compound, space group, method, formation enthalpy [eV atom⁻¹]
K2SrUCl8, P2/m, r2SCAN+U, -2.3
ZrY3K3S8, #166, r2SCAN+rVV10, -2.1
C2H6TeSBr4, #2, r2SCAN+rVV10, -0.3
Cu3B7O13I boracite, -, r2SCAN+U, -2.1